{"formula": "a Ge vacancy near the interface of HfO2/SiO2 on Si0.75Ge0.25(001) strained to Si", "case": "3.1 Å into the Si0.75Ge0.25 from interface 4, the lower (001) face of Si0.75Ge0.25 against SiO2, at a site bonded to 2 Ge + 2 Si", "xc": "TASK", "remark": "one site in one model; not converged with the cell's size; the same calculation in HSE06 missed its lab check", "0/-1 CTL relative to the Si0.75Ge0.25 VBM [eV]": 0.27, "-1/-2 CTL relative to the Si0.75Ge0.25 VBM [eV]": 0.63}
{"formula": "interstitial H near the interface of SiO2 on Si0.75Ge0.25(001) strained to Si", "case": "1.0 Å from interface 2 in a-SiO2, bonded to 1 O for q = +1 and to 1 Si for q = -1", "xc": "r2SCAN meta-GGA", "remark": "one site in one model; the same calculation in HSE06 missed its lab check", "+1/-1 CTL relative to the Si0.75Ge0.25 VBM [eV]": 0.39}
{"formula": "Pt on Si's site near the interface of pseudomorphic Si0.75Ge0.25 on Si(001)", "case": "2.1 Å into the Si0.75Ge0.25 from interface 1, site bonded to 4 Si", "xc": "TASK", "remark": "one site in one model; one charge is only metastable", "+2/+1 CTL relative to the Si0.75Ge0.25 VBM [eV]": -0.24, "+1/0 CTL relative to the Si0.75Ge0.25 VBM [eV]": -0.08, "-1/-2 CTL relative to the Si0.75Ge0.25 VBM [eV]": 0.87}